Calculated properties

HSE06 hybrid DFT run on BeAs2 (#15) finished: theoretical widest gap near the Fermi level = 1.061 eV, theoretical gap between filled and empty levels = 1.061 eV